Compound	Case	Method	Remark	Adsorption energy for molecular (undissociated) adsorption, negative if favorable [eV]
hydroxylated rutile SnO2(110), with 4.7 terminal OH and 4.7 bridging OH per nm²	bis(ethylcyclopentadienyl)ruthenium adsorbed, 1.29 nm² supercell	optB88-vdW//r2SCAN+rVV10	not checked against measurements; an electron probably moves on adsorption; sensitive to the slab's thickness	-1.18